First-principles data

Crystal  Case  Theory  Remark  Electric quadrupole interaction constant C_Q(⁶⁷Zn) [MHz]
InGaZnO4 with an amorphous structure  Zn atom (bonded to 3 O and 1 H; to 4 O without the defect; 1.88 Å from the defect) at an O vacancy holding one H (charge +1; as H on metal; the missing O was bonded to 1 In, 2 Ga and 1 Zn; nearest metals Ga at 1.9 Å, Zn at 2.1 Å, In at 2.3 Å, Ga at 2.5 Å and Ga at 2.9 Å)  LAK on r2SCAN geometries  such values missed their lab check; a learned potential made the glass  31.1